First-principles data

At the r²SCAN level, $\mathrm{Te_{Sb}}$ in AlGaSb$_2$ (C222, orthorhombic) (dopant: Te, 10%) shows a lattice constant a of 3.230 angstrom, a lattice constant b of 7.660 angstrom, a c lattice constant of 7.706 angstrom, a ⟨d$_{NN}$⟩ (dopant site, 6-fold coordination) of 3.074 angstrom and a relative variation of the volume per atom of 1.546 %. According to HSE, BaLaF5 (C2/c) has a lattice constant a of 4.537 angstrom, a lattice constant b of 16.81 angstrom and a c lattice constant of 6.154 angstrom.